[harmonic free energies on RPBE//rev-vdW-DF2] adlayer of I* on ScSi(010) (Sc/Si termination, c < a < b), supercell area of 1.16 nm² (remark: not checked against measurements; rough, and ignores reactions): equilibrium adlayer density at 200 °C in 10 Pa I2 = 6.0 per nm², equilibrium adlayer density at 300 °C in 10 Pa I2 = 5.2 per nm², equilibrium adlayer density at 400 °C in 10 Pa I2 = 5.2 per nm²
[harmonic free energies on optB88-vdW//rev-vdW-DF2] an adlayer of atomic H on Si/Ti-terminated C54-TiSi2(131) (axes a < b < c), 1.11 nm² cell (remark: not checked against measurements; rough, and ignores reactions): equilibrium adlayer density at 200 °C in 10 Pa H2 = 0.0 per nm², equilibrium adlayer density at 300 °C in 10 Pa H2 = 0.0 per nm², equilibrium adlayer density at 400 °C in 10 Pa H2 = 0.0 per nm²